Li2Sb [P-62c], As substituting for Sb (11-fold site), 1 in 12 | r²SCAN | energy of substitution -0.2 eV
NaCl-type InAs, Sb dopant on an In site (Sb$_\text{In}$), 1 in 27 | optPBE-vdW (remark: doubtful: it includes the strain energy of another functional's geometry) | energy of substitution 0.3 eV
AgCu2TiS4 [I-42m], Se substituting for S, 1 in 16 | r²SCAN+rVV10+SOC (remark: doubtful: it includes the strain energy of another functional's geometry) | energy of substitution 0.4 eV
LiScTi$_2$O$_6$ [Pmc2$_1$], Pb dopant on a Li site (Pb$_\text{Li}$), 1 in 4 | GGA-PBEsol | energy of substitution 4.1 eV